V$_2$AlC (vanadium aluminum carbide) [P6$_3$/mmc], vacancy-assisted cadmium migration, Al-site substitutional–vacancy pair, vacancy also on the Al site / PBEsol on r2SCAN geometries (remark: not checked against measurements) / solute–vacancy binding energy (positive = attractive) 0.02 eV
Ni2Al3 [P-3m1], Ta migration by the vacancy mechanism, on Al's site, paired with a vacancy of Al / optB86b-vdW on r2SCAN geometries (remark: not checked against measurements) / solute–vacancy binding energy (positive = attractive) 0.27 eV
RhSi [Pnma], Ta migration by the vacancy mechanism, on Rh's site, paired with a vacancy of Rh, axes b < a < c / RPBE on r2SCAN geometries (remark: not checked against measurements; may not be converged with the cell's size) / solute–vacancy binding energy (positive = attractive) 0.29 eV
ZrB$_2$ (zirconium boride) [P6/mmm], vacancy-assisted chromium migration, Zr-site substitutional–vacancy pair, vacancy also on the Zr site / RPBE on r2SCAN geometries (remark: not checked against measurements; may not be converged with the cell's size) / solute–vacancy binding energy (positive = attractive) 0.29 eV
ZrC (zirconium carbide) [Fm-3m], vacancy-assisted indium migration, Zr-site substitutional–vacancy pair, vacancy also on the Zr site / optB86b-vdW on r2SCAN geometries (remark: not checked against measurements) / solute–vacancy binding energy (positive = attractive) 2.75 eV
TaC (tantalum carbide) [Fm-3m], vacancy-assisted antimony migration, C-site substitutional–vacancy pair, vacancy also on the C site / r2SCAN (remark: not checked against measurements; may not be converged with the cell's size) / solute–vacancy binding energy (positive = attractive) 0.42 eV
NiAl intermetallic [Pm-3m], vacancy-assisted osmium migration, starting from Os_Al + V_Al, lowest-energy pair with Os moved to the Ni site / RPBE on r2SCAN geometries (remark: not checked against measurements; a lower, disordered structure isn't counted) / solute–vacancy binding energy (positive = attractive) 0.41 eV
MoN (molybdenum nitride) [Pnma], vacancy-assisted germanium migration, on the Mo site, paired with a V_Mo, axes b < c < a / PBEsol on r2SCAN geometries (remark: not checked against measurements; the perfect host can distort, which makes this less sure; a structure wasn't relaxed in its final electronic state) / solute–vacancy binding energy (positive = attractive) 0.77 eV